Compound, System, Theory, Remark, Result
polar o-phase (Pca21) Hf0.5Zr0.5O2 (101) film with 6 layers of metal ions and vacuum on both sides, "polar axis c, Hf and Zr in alternate planes, with 1 × (OH⁻ added on the positive face and H⁺ added on the negative face) per 37 Å² cell", one-shot HSE06 on r2SCAN+rVV10 orbitals and geometries, not checked against measurements; sensitive to the arrangement of H; the k-mesh can miss a band edge, "χ (bulk CBM, P⁺ surface) 1.32 eV; depth of the bulk conduction band minimum below the vacuum level of the negative polar face 1.28 eV"
a free-standing (100) film of 6 cation layers cut from antipolar orthorhombic (Pbca) ZrO2, "indexed on a 10.1 × 5.3 × 5.1 Å cell, with 1 × (O added as a peroxide) on each face per 27 Å² cell", HSE06 on r2SCAN+rVV10 geometries, not checked against measurements; the k-mesh can miss a band edge, electron affinity measured from the bulk E_C to the mean of the two surface vacuum levels 3.09 eV
polar o-phase (Pca21) HfO2 (111) film with 2 layers of metal ions and vacuum on both sides, "polar axis c, with 1 × (OH⁻ added on the positive face and H⁺ added on the negative face) per 45 Å² cell", one-shot HSE06 on r2SCAN+rVV10 orbitals and geometries, not checked against measurements; sensitive to the arrangement of H; the k-mesh can miss a band edge, "χ (bulk CBM, P⁺ surface) 1.86 eV; depth of the bulk conduction band minimum below the vacuum level of the negative polar face 1.09 eV"